DFT results

[hybrid DFT (HSE06)] O vacancy with added NH near the interface of Al2O3 on cation-terminated In0.5Ga0.5As(001), 0.1 Å into In0.5Ga0.5As from interface 1 (cation-terminated top (001) face of In0.5Ga0.5As, in contact with Al2O3) (remark: one site in one model; includes a wider rearrangement of the stack; not checked against measurements): ΔE_rxn for passivation against N2 and H2 molecules at a mid-gap EF of In0.5Ga0.5As (negative exothermic) = -0.67 eV, passivation reaction energy (negative if exothermic) from NH3, releasing H2 (Fermi level at mid-gap of In0.5Ga0.5As) = 0.44 eV